First-principles data

formula & space group & theory & result \\
\hline
Bi$_{25}$FeO$_{39}$ & P1 & r2SCAN+U, with HSE06's ε∞ & static dielectric constant 43.7 \\
YbSe$_{2}$ & Pa$\bar{3}$ & HSE06 hybrid DFT & calculated band gap 1.50 eV \\